First-principles data

| compound | space group | system | theory | remark | total spin magnetic moment of the cell [μ_B] | maximum site-projected spin moment [μ_B] |
|---|---|---|---|---|---|---|
| C6 Ge1 Si5 | No. 156 | N_{C} (site 6 of 6), 1 out of 24 | PBE | doubtful | 0.122 | 0.009 |
| Mg1 O6 Zn5 | No. 156 | neutral Va_{Zn} (site 3 of 5), calculated in a cell of 36 atoms | PBE | doubtful: the moment doesn't fit the electron count, so bands are partly filled on this k-mesh | 1.761 | 0.297 |